Compound  Symmetry  Case  Method  Result
Au2 Cu1 Pt3  No. 164  uniaxial [1-100] strain of -1%  SevenNet-l3i5 (machine-learned potential)  E_strain 0.764 meV atom⁻¹; stress along the uniaxial loading direction (positive for tension) -1.547 GPa
Mg1 O2 Zn1  No. 115  (001) plane strained biaxially by -2%  rigid-ion Morse (force field)  E_strain 2.342 meV atom⁻¹; direction-averaged in-plane stress σip (positive for tension) -1.660 GPa
Be2 Se1 Te1  No. 122  (100) plane strained biaxially by +0.75%  MACE-MPA-0+D3(BJ) (machine-learned potential)  E_strain 0.802 meV atom⁻¹; direction-averaged in-plane stress σip (positive for tension) 0.867 GPa
Al2 P1 Sb1  No. 156  uniaxial [11-20] strain of +3%  PET-OMat-S (machine-learned potential)  E_strain 5.561 meV atom⁻¹; stress along the uniaxial loading direction (positive for tension) 2.376 GPa
In2 S3  No. 167  (10-10) plane strained biaxially by -0.5%  PET-MAD-S 1.6+D3(BJ) (machine-learned potential)  E_strain 0.371 meV atom⁻¹; direction-averaged in-plane stress σip (positive for tension) -0.560 GPa
As1 B5 P3 Sb1  No. 160  +1.8% shear deformation between [1-100] and [0001]  PET-OMat-S (machine-learned potential)  E_strain 1.565 meV atom⁻¹; shear stress 1.966 GPa
ZnGa2SiAs4  I-42m  -2% biaxial strain in the (100) plane  r2SCAN meta-GGA  E_strain 7.326 meV atom⁻¹; direction-averaged in-plane stress σip (positive for tension) -2.723 GPa
Li2LaAlO4  I-42m  +0.8% biaxial strain in the (110) plane  optB88-vdW  E_strain 0.783 meV atom⁻¹; direction-averaged in-plane stress σip (positive for tension) 1.333 GPa